Computed values

DFT-PBE run on Al4ZrBaGe4 (space group P2/m, monoclinic) finished: formation energy = -0.24 eV atom⁻¹
PBE+D3(BJ) run on ZrHfBr7Cl (space group P1, triclinic) finished: formation energy = -1.68 eV atom⁻¹
PET-OMAD-S+D3(BJ) (machine-learned potential) run on chalcopyrite silver gallium disulfide finished: formation energy = -0.57 eV atom⁻¹; vs expt.: formation enthalpy = -302.8 kJ/mol, or -0.7846 eV/atom (298 K, EMF)
DFT-r2SCAN run on ordered PbS0.8Se0.2 (space group R-3m, rhombohedral) (remark: doubtful: it includes the strain energy of another functional's geometry) finished: formation energy = -0.69 eV atom⁻¹
DFT-PBEsol run on Zn4Sn3GeO12 (space group Cm) (remark: doubtful: it includes the strain energy of another functional's geometry) finished: formation energy = -1.39 eV atom⁻¹
DFT-PBEsol run on Pd2LaSb2 (space group P4/nmm, tetragonal) finished: formation energy = -0.91 eV atom⁻¹
r²SCAN+rVV10 run on GeSb2SeTe3 (space group R3m, rhombohedral), two-dimensional crystal, 1L (remark: doubtful: it includes the strain energy of another functional's geometry) finished: formation energy = -0.10 eV atom⁻¹
PBEsol+D3(BJ) run on Ga8Te4Se3S (space group P3m1, trigonal) (remark: doubtful: it includes the strain energy of another functional's geometry) finished: formation energy = -0.37 eV atom⁻¹